Computed values

- Zr2FeIr (Fm-3m): r²SCAN mean atomic volume 17 Å^3/atom
- AgNi₂Y₆ (Immm): r²SCAN mean atomic volume 25 Å^3/atom